DFT results

crystal & space group & system & theory & remark & result \\
\hline
hexagonal HfNbCGa & #186 & - & MACE-MPA-0 (machine-learned potential) & - & lowest zone-center optical phonon frequency (negative if imaginary) 62.30 cm-1 \\
tetragonal SnGe$_{3}$Si$_{6}$ & #119 & - & PET-MAD-S 1.6 (machine-learned potential) & - & bulk modulus K 76 GPa \\
rhombohedral Ti$_{2}$ZnN & #166 & - & PBEsol & - & direction-averaged ρλ 10.89 10⁻¹⁶ Ω m²; resistivity–mean free path product in the basal plane 10.30 10⁻¹⁶ Ω m²; ρ × λ parallel to the c axis 12.31 10⁻¹⁶ Ω m²; polycrystalline Poisson's ratio ν (Hill average) 0.281; longitudinal wave velocity of the polycrystalline aggregate 6.646 km s⁻¹; shear sound speed (polycrystalline) 3.669 km s⁻¹ \\
tetragonal Y$_{2}$ZnNiB$_{2}$N$_{2}$ & #115 & - & MACE-MPA-0 (machine-learned potential) & - & G$_{VRH}$ 92.78 GPa; VRH Young's modulus 234.6 GPa; C$_{11}$ 267.9 GPa; C$_{12}$ 128.6 GPa; C$_{13}$ 99.36 GPa; C$_{33}$ 300.6 GPa \\
tetragonal YSc$_{2}$GaC & #123 & - & PBEsol & - & C$_{33}$ 226.8 GPa; C$_{44}$ 67.17 GPa; polycrystalline Poisson's ratio ν (Hill average) 0.182; longitudinal wave velocity of the polycrystalline aggregate 6.713 km s⁻¹; shear sound speed (polycrystalline) 4.185 km s⁻¹; Θ$_{D}$ (elastic) 514.3 K \\
Au2P2SeS3 & Cm & - & HSE06+D3(BJ) & - & calculated E$_{gap}$ 0.89 eV \\
tetragonal Zr$_{2}$NbRh & #123 & - & MACE-MPA-0 (machine-learned potential) & doubtful: the cell is unstable against strain in DFT & bulk modulus K 139 GPa \\
InGaAl2P4 & Cm & -4.5% isotropic strain within the (001) plane & r2SCAN & - & total (electronic + ionic) dielectric constant 10.6 \\
tetragonal Mn$_{4}$Pd$_{3}$Ni & #123 & - & MACE-MPA-0 (machine-learned potential) & - & C$_{44}$ 93.36 GPa; polycrystalline Poisson's ratio ν (Hill average) 0.354; longitudinal wave velocity of the polycrystalline aggregate 5.051 km s⁻¹; shear sound speed (polycrystalline) 2.399 km s⁻¹; Θ$_{D}$ (elastic) 329.1 K \\
orthorhombic Lu$_{3}$ScS$_{3}$O$_{4}$ & #38 & - & PBEsol & - & longitudinal wave velocity of the polycrystalline aggregate 5.044 km s⁻¹; shear sound speed (polycrystalline) 2.768 km s⁻¹; Θ$_{D}$ (elastic) 372.0 K \\
tetragonal LaAuZnAl$_{2}$ & #119 & - & PET-MAD-S 1.6 (machine-learned potential) & - & lowest zone-center optical phonon frequency (negative if imaginary) 58.57 cm-1 \\
tetragonal CaRu$_{2}$GeAs & #107 & (100)-plane biaxial strain: +0.5% & r2SCAN & without LO-TO splitting & top zone-centre optical mode 282 cm-1 \\